{"formula": "HfZr₅AuSn", "sg": "Pmm2", "xc": "r2SCAN meta-GGA", "D_calc [g/cm^3]": 9.214, "average nearest-neighbor distance [Å]": 2.813, "a-axis length [Å]": 5.539, "lattice parameter b [Å]": 5.552, "lattice constant c [Å]": 5.569, "average distance between Zr and its 14 nearest neighbours [Å]": 3.228}
{"formula": "ZrHf₂Mo", "sg": "P4/mmm", "xc": "r2SCAN meta-GGA", "D_calc [g/cm^3]": 10.98, "average nearest-neighbor distance [Å]": 2.920, "a-axis length [Å]": 3.354, "lattice constant c [Å]": 7.310, "average nearest-neighbor distance at the 13-coordinate Hf site [Å]": 3.119}
{"formula": "Ba2Mn2Ni2Sb3As", "sg": "C2", "xc": "DFT (PBEsol)", "D_calc [g/cm^3]": 6.957, "average nearest-neighbor distance [Å]": 2.645, "a-axis length [Å]": 6.232, "lattice parameter b [Å]": 11.69, "lattice constant c [Å]": 6.175, "interaxial angle β in the conventional cell [deg]": 90.42}
{"formula": "InGa₃As₄", "sg": "Pm", "xc": "HSE06 hybrid DFT", "D_calc [g/cm^3]": 5.335, "average nearest-neighbor distance [Å]": 2.478, "a-axis length [Å]": 6.722, "lattice parameter b [Å]": 4.078, "lattice constant c [Å]": 7.082, "interaxial angle β in the conventional cell [deg]": 90.00}
{"formula": "InAl₃Sb₄", "sg": "R3m", "xc": "r2SCAN meta-GGA", "D_calc [g/cm^3]": 4.598, "average nearest-neighbor distance [Å]": 2.689, "a-axis length [Å]": 4.432, "lattice constant c [Å]": 43.48, "average nearest-neighbor distance at the 4-coordinate Sb site [Å]": 2.716}
{"formula": "ZnSn₄Se₅", "sg": "I4", "xc": "DFT (PBEsol)", "D_calc [g/cm^3]": 6.168, "average nearest-neighbor distance [Å]": 2.714, "a-axis length [Å]": 9.181, "lattice constant c [Å]": 5.973, "average nearest-neighbor distance at the 6-coordinate Zn site [Å]": 2.780}
{"formula": "SrSc3Zn2", "sg": "P4/mmm", "xc": "r2SCAN meta-GGA", "D_calc [g/cm^3]": 4.064, "average nearest-neighbor distance [Å]": 2.972, "a-axis length [Å]": 3.377, "lattice constant c [Å]": 12.66, "average first-shell bond length around the Sc site [Å]": 3.014}
{"formula": "Cu₂ZnGeTe₃Se", "sg": "P1", "xc": "r2SCAN meta-GGA", "D_calc [g/cm^3]": 5.853, "average nearest-neighbor distance [Å]": 2.480, "a-axis length [Å]": 5.921, "lattice parameter b [Å]": 5.922, "lattice constant c [Å]": 7.191, "average distance between Te and its 4 nearest neighbours [Å]": 2.600}
{"formula": "ScInAlGaN₄", "sg": "Cm", "xc": "HSE06 hybrid DFT", "D_calc [g/cm^3]": 6.193, "average nearest-neighbor distance [Å]": 2.092, "a-axis length [Å]": 10.17, "lattice parameter b [Å]": 3.074, "lattice constant c [Å]": 5.429, "interaxial angle β in the conventional cell [deg]": 99.20}
{"formula": "ZrAgSn", "sg": "P6₃mc", "xc": "r2SCAN meta-GGA", "D_calc [g/cm^3]": 8.489, "average nearest-neighbor distance [Å]": 2.836, "a-axis length [Å]": 4.695, "lattice constant c [Å]": 6.511, "average nearest-neighbor distance at the 7-coordinate Ag site [Å]": 2.907}
{"formula": "Ba₂ZnTeO₆", "sg": "Fm3̄m", "xc": "r2SCAN meta-GGA", "D_calc [g/cm^3]": 6.921, "average nearest-neighbor distance [Å]": 2.149, "a-axis length [Å]": 8.148, "average distance between Ba and its 5 nearest neighbours [Å]": 2.882}
{"formula": "TaVB₄", "sg": "P6/mmm", "case": "2:2 superlattice", "xc": "r2SCAN meta-GGA", "D_calc [g/cm^3]": 9.018, "average nearest-neighbor distance [Å]": 1.958, "a-axis length [Å]": 3.043, "lattice constant c [Å]": 12.64, "average distance between Ta and its 12 nearest neighbours [Å]": 2.423, "average distance between V and its 12 nearest neighbours [Å]": 2.303}
{"formula": "FeCuS", "sg": "P4/nmm", "xc": "DFT (PBEsol)", "D_calc [g/cm^3]": 6.657, "average nearest-neighbor distance [Å]": 2.284}
{"formula": "Pd₃CuAu₂In₆", "sg": "R3̄", "xc": "r2SCAN meta-GGA", "D_calc [g/cm^3]": 9.773, "average nearest-neighbor distance [Å]": 2.686, "a-axis length [Å]": 7.295, "lattice constant c [Å]": 16.21, "average distance between Au and its 8 nearest neighbours [Å]": 2.800, "average distance between Cu and its 8 nearest neighbours [Å]": 2.738}
{"formula": "tin(IV) sulfide", "sg": "Fd3̄m", "case": "-3.6% axial strain in the [001] direction", "xc": "HSE06 hybrid DFT", "D_calc [g/cm^3]": 4.341, "average nearest-neighbor distance [Å]": 2.531, "shortest Sn–neighbor distance in the first coordination shell [Å]": 2.531, "distance from Sn to its farthest first-shell neighbor [Å]": 2.578, "⟨ε_⊥⟩ [%]": 1.229, "measured": "unstrained SnS2 (P-3m1): density = 4.5 g/cm³ (288 to 298 K)"}
{"formula": "CaCdO2", "sg": "R-3m", "xc": "r2SCAN meta-GGA", "D_calc [g/cm^3]": 5.747, "average nearest-neighbor distance [Å]": 2.368, "a-axis length [Å]": 3.382, "lattice constant c [Å]": 16.15, "average nearest-neighbor distance at the 6-coordinate Ca site [Å]": 2.364}